* pair of neutral K and In atoms in vacuum, lowest-energy state found, with respect to the isolated atoms: scalar-relativistic ωB97M-V (remark: not checked against measurements) interatomic potential at 2 Å 4.456 eV, interatomic potential at 2.2 Å 2.235 eV, interatomic potential at 2.4 Å 1.027 eV, interatomic potential at 2.6 Å 0.388 eV, interatomic potential at 2.8 Å -0.024 eV, interatomic potential at 3 Å -0.319 eV
* single gas-phase pair of neutral Pt atoms, lowest-energy state found, with respect to the isolated atoms: scalar-relativistic ωB97M-V (remark: not checked against measurements) interatomic potential at 0.45 Å 7963.8 eV, interatomic potential at 0.5 Å 5529.4 eV, interatomic potential at 0.6 Å 2843.3 eV, interatomic potential at 0.7 Å 1577.6 eV, interatomic potential at 0.8 Å 911.6 eV, interatomic potential at 0.9 Å 541.4 eV
* pair of neutral Na and K atoms in vacuum, lowest-energy state found, with respect to the isolated atoms: scalar-relativistic PBE0 (remark: not checked against measurements) interatomic potential at 0.125 Å 10546.7 eV, interatomic potential at 0.15 Å 7728.0 eV, interatomic potential at 0.2 Å 4488.3 eV, interatomic potential at 0.25 Å 2817.0 eV, interatomic potential at 0.3 Å 1892.4 eV, interatomic potential at 0.35 Å 1349.1 eV
* pair of neutral P and Sn atoms in vacuum, lowest-energy state found, with respect to the isolated atoms: scalar-relativistic CCSD(T) (remark: not checked against measurements) interatomic potential at 1.2 Å 51.02 eV, interatomic potential at 1.3 Å 33.76 eV, interatomic potential at 1.4 Å 21.84 eV, interatomic potential at 1.5 Å 13.49 eV, interatomic potential at 1.6 Å 7.662 eV, interatomic potential at 1.8 Å 1.017 eV
* an isolated pair of neutral Br and Tl atoms, lowest electronic state found, relative to the separate atoms: scalar-relativistic CCSD(T) (remark: not checked against measurements; lacks spin-orbit coupling, which matters here) interatomic potential at 1.8 Å 5.672 eV, interatomic potential at 2 Å 0.047 eV, interatomic potential at 2.2 Å -2.531 eV
* pair of neutral Co and Tc atoms in vacuum, lowest-energy state found, with respect to the isolated atoms: scalar-relativistic MP2 (remark: not checked against measurements) interatomic potential at 0.7 Å 535.5 eV, interatomic potential at 0.8 Å 298.2 eV, interatomic potential at 1 Å 100.6 eV, interatomic potential at 1.1 Å 57.68 eV
* pair of neutral Co and Kr atoms in vacuum, lowest-energy state found, with respect to the isolated atoms: scalar-relativistic r2SCAN (remark: not checked against measurements) interatomic potential at 0.25 Å 9968.0 eV, interatomic potential at 0.3 Å 6596.2 eV, interatomic potential at 0.35 Å 4380.8 eV, interatomic potential at 0.4 Å 3000.5 eV, interatomic potential at 0.45 Å 2139.6 eV, interatomic potential at 0.5 Å 1570.6 eV
* an isolated pair of neutral Li and Ti atoms, lowest electronic state found, relative to the separate atoms: scalar-relativistic Hartree-Fock (remark: not checked against measurements) interatomic potential at 0.3 Å 693.4 eV, interatomic potential at 0.35 Å 478.8 eV, interatomic potential at 0.4 Å 341.3 eV, interatomic potential at 0.45 Å 251.1 eV, interatomic potential at 0.5 Å 190.3 eV, interatomic potential at 0.6 Å 117.4 eV
* pair of neutral He and S atoms in vacuum, lowest-energy state found, with respect to the isolated atoms: scalar-relativistic r2SCAN (remark: not checked against measurements) interatomic potential at 0.25 Å 536.7 eV, interatomic potential at 0.3 Å 383.1 eV, interatomic potential at 0.35 Å 281.3 eV, interatomic potential at 0.4 Å 208.3 eV, interatomic potential at 0.45 Å 154.6 eV, interatomic potential at 0.5 Å 114.9 eV
* an isolated pair of neutral Ne and In atoms, lowest electronic state found, relative to the separate atoms: scalar-relativistic PBE0 (remark: not checked against measurements) interatomic potential at 0.2 Å 8993.8 eV, interatomic potential at 0.25 Å 5531.7 eV, interatomic potential at 0.3 Å 3634.4 eV, interatomic potential at 0.35 Å 2529.0 eV, interatomic potential at 0.4 Å 1821.7 eV, interatomic potential at 0.45 Å 1324.0 eV
* an isolated pair of neutral Ag and Au atoms, lowest electronic state found, relative to the separate atoms: scalar-relativistic LDA (remark: not checked against measurements) interatomic potential at 1.5 Å 31.08 eV, interatomic potential at 1.6 Å 18.89 eV, interatomic potential at 1.8 Å 5.532 eV, interatomic potential at 2 Å -0.064 eV, interatomic potential at 2.2 Å -2.178 eV, interatomic potential at 2.4 Å -2.765 eV
* pair of neutral Br and Pb atoms in vacuum, lowest-energy state found, with respect to the isolated atoms: scalar-relativistic Hartree-Fock (remark: not checked against measurements; lacks spin-orbit coupling, which matters here) interatomic potential at 1.8 Å 8.626 eV, interatomic potential at 2 Å 2.281 eV, interatomic potential at 2.2 Å -0.630 eV, interatomic potential at 2.4 Å -1.819 eV
* pair of neutral C and Os atoms in vacuum, lowest-energy state found, with respect to the isolated atoms: scalar-relativistic Hartree-Fock (remark: not checked against measurements) interatomic potential at 0.2 Å 7202.3 eV, interatomic potential at 0.25 Å 4405.9 eV, interatomic potential at 0.3 Å 2879.3 eV, interatomic potential at 0.35 Å 1942.6 eV, interatomic potential at 0.4 Å 1343.5 eV, interatomic potential at 0.45 Å 954.7 eV
* pair of neutral Si and Ge atoms in vacuum, lowest-energy state found, with respect to the isolated atoms: scalar-relativistic CCSD(T) (remark: not checked against measurements) interatomic potential at 1.8 Å -0.759 eV, interatomic potential at 2 Å -2.338 eV
* pair of neutral Ge and In atoms in vacuum, lowest-energy state found, with respect to the isolated atoms: scalar-relativistic PBE0 (remark: not checked against measurements) interatomic potential at 2.4 Å -1.995 eV
* pair of neutral S and As atoms in vacuum, lowest-energy state found, with respect to the isolated atoms: scalar-relativistic LDA (remark: not checked against measurements) interatomic potential at 0.2 Å 9904.5 eV, interatomic potential at 0.25 Å 6124.7 eV, interatomic potential at 0.3 Å 3955.8 eV, interatomic potential at 0.35 Å 2681.3 eV, interatomic potential at 0.4 Å 1900.4 eV, interatomic potential at 0.45 Å 1397.7 eV
* pair of neutral Cl and Zn atoms in vacuum, lowest-energy state found, with respect to the isolated atoms: scalar-relativistic ωB97M-V (remark: not checked against measurements) interatomic potential at 0.5 Å 990.4 eV, interatomic potential at 0.6 Å 543.2 eV, interatomic potential at 0.7 Å 301.8 eV, interatomic potential at 0.8 Å 177.4 eV, interatomic potential at 0.9 Å 110.1 eV, interatomic potential at 1 Å 70.66 eV
* pair of neutral Li and Mg atoms in vacuum, lowest-energy state found, with respect to the isolated atoms: scalar-relativistic LDA (remark: not checked against measurements) interatomic potential at 0.6 Å 84.37 eV, interatomic potential at 0.7 Å 51.68 eV, interatomic potential at 0.8 Å 32.83 eV, interatomic potential at 0.9 Å 21.82 eV, interatomic potential at 1 Å 15.24 eV, interatomic potential at 1.1 Å 11.15 eV
* pair of neutral Cd and Os atoms in vacuum, lowest-energy state found, with respect to the isolated atoms: scalar-relativistic LDA (remark: not checked against measurements) interatomic potential at 0.4 Å 8077.2 eV, interatomic potential at 0.45 Å 5585.1 eV, interatomic potential at 0.5 Å 3974.9 eV, interatomic potential at 0.6 Å 2166.4 eV, interatomic potential at 0.7 Å 1239.5 eV, interatomic potential at 0.8 Å 723.5 eV
* pair of neutral Be and Ir atoms in vacuum, lowest-energy state found, with respect to the isolated atoms: scalar-relativistic MP2 (remark: not checked against measurements; lacks spin-orbit coupling, which matters here; less sure, as one determinant describes the pair poorly) interatomic potential at 1.6 Å -1.978 eV
* pair of neutral P and Kr atoms in vacuum, lowest-energy state found, with respect to the isolated atoms: scalar-relativistic ωB97M-V (remark: not checked against measurements) interatomic potential at 0.2 Å 10128.3 eV, interatomic potential at 0.25 Å 6253.7 eV, interatomic potential at 0.3 Å 4064.4 eV, interatomic potential at 0.35 Å 2781.9 eV, interatomic potential at 0.4 Å 1994.8 eV, interatomic potential at 0.45 Å 1480.3 eV
* pair of neutral Kr and Re atoms in vacuum, lowest-energy state found, with respect to the isolated atoms: scalar-relativistic LDA (remark: not checked against measurements) interatomic potential at 0.8 Å 561.6 eV, interatomic potential at 0.9 Å 348.6 eV, interatomic potential at 1 Å 220.1 eV
* an isolated pair of neutral N and Ar atoms, lowest electronic state found, relative to the separate atoms: scalar-relativistic Hartree-Fock (remark: not checked against measurements) interatomic potential at 2.4 Å 0.608 eV, interatomic potential at 2.6 Å 0.311 eV, interatomic potential at 2.8 Å 0.157 eV, interatomic potential at 3 Å 0.078 eV
* pair of neutral Mg and Si atoms in vacuum, lowest-energy state found, with respect to the isolated atoms: scalar-relativistic MP2 (remark: not checked against measurements) interatomic potential at 0.1 Å 12415.6 eV, interatomic potential at 0.125 Å 8719.0 eV, interatomic potential at 0.15 Å 6436.7 eV, interatomic potential at 0.2 Å 3808.3 eV, interatomic potential at 0.25 Å 2400.1 eV, interatomic potential at 0.3 Å 1592.9 eV
* pair of neutral N and Pd atoms in vacuum, lowest-energy state found, with respect to the isolated atoms: scalar-relativistic CCSD(T) (remark: not checked against measurements) interatomic potential at 1 Å 36.24 eV, interatomic potential at 1.1 Å 20.46 eV, interatomic potential at 1.2 Å 10.97 eV, interatomic potential at 1.3 Å 5.110 eV, interatomic potential at 1.4 Å 1.634 eV, interatomic potential at 1.5 Å -0.319 eV
* pair of neutral F and Mn atoms in vacuum, lowest-energy state found, with respect to the isolated atoms: scalar-relativistic r2SCAN (remark: not checked against measurements) interatomic potential at 0.4 Å 932.2 eV, interatomic potential at 0.45 Å 653.0 eV, interatomic potential at 0.5 Å 460.5 eV, interatomic potential at 0.6 Å 239.6 eV, interatomic potential at 0.7 Å 133.6 eV, interatomic potential at 0.8 Å 79.23 eV
* pair of neutral Fe and Nb atoms in vacuum, lowest-energy state found, with respect to the isolated atoms: scalar-relativistic Hartree-Fock (remark: not checked against measurements) interatomic potential at 0.6 Å 970.3 eV, interatomic potential at 0.7 Å 531.7 eV, interatomic potential at 0.8 Å 294.2 eV, interatomic potential at 0.9 Å 169.4 eV, interatomic potential at 1 Å 101.3 eV, interatomic potential at 1.1 Å 62.42 eV
* pair of neutral N and Ne atoms in vacuum, lowest-energy state found, with respect to the isolated atoms: scalar-relativistic Hartree-Fock (remark: not checked against measurements) interatomic potential at 0.7 Å 62.18 eV, interatomic potential at 0.8 Å 37.98 eV, interatomic potential at 0.9 Å 24.12 eV, interatomic potential at 1 Å 16.40 eV, interatomic potential at 1.1 Å 11.95 eV, interatomic potential at 1.2 Å 9.246 eV
* pair of neutral Cr and Lu atoms in vacuum, lowest-energy state found, with respect to the isolated atoms: scalar-relativistic CCSD(T) (remark: not checked against measurements) interatomic potential at 0.35 Å 6281.7 eV, interatomic potential at 0.4 Å 4255.3 eV, interatomic potential at 0.45 Å 2944.1 eV, interatomic potential at 0.5 Å 2091.0 eV, interatomic potential at 0.6 Å 1124.4 eV, interatomic potential at 0.7 Å 628.4 eV
* pair of neutral Ca and Cu atoms in vacuum, lowest-energy state found, with respect to the isolated atoms: scalar-relativistic MP2 (remark: not checked against measurements) interatomic potential at 0.6 Å 565.1 eV, interatomic potential at 0.7 Å 312.9 eV, interatomic potential at 0.8 Å 185.6 eV, interatomic potential at 0.9 Å 115.6 eV, interatomic potential at 1 Å 73.41 eV, interatomic potential at 1.1 Å 46.56 eV
* pair of neutral C and Ge atoms in vacuum, lowest-energy state found, with respect to the isolated atoms: scalar-relativistic r2SCAN (remark: not checked against measurements) interatomic potential at 0.125 Å 9193.7 eV, interatomic potential at 0.15 Å 6629.5 eV, interatomic potential at 0.2 Å 3760.6 eV, interatomic potential at 0.25 Å 2346.2 eV, interatomic potential at 0.3 Å 1579.9 eV, interatomic potential at 0.35 Å 1113.8 eV
* pair of neutral P and Ba atoms in vacuum, lowest-energy state found, with respect to the isolated atoms: scalar-relativistic Hartree-Fock (remark: not checked against measurements) interatomic potential at 0.25 Å 8720.3 eV, interatomic potential at 0.3 Å 5806.4 eV, interatomic potential at 0.35 Å 3935.0 eV, interatomic potential at 0.4 Å 2758.0 eV, interatomic potential at 0.45 Å 2005.4 eV, interatomic potential at 0.5 Å 1506.4 eV